DFT results

formula  space group  system  theory  remark  result
Ca8As4BrClI2  P2/m  -  PBE0-1/3  doubtful: it includes the strain energy of another functional's geometry  alloy formation enthalpy from the R-3m parent compounds Ca4As2BrI and Ca4As2ClI 1.184 meV/atom
Ti2MoCu  Fm-3m  (110) surface, 4.3 Å film  HSEsol  -  theoretical band-gap energy 0.00 eV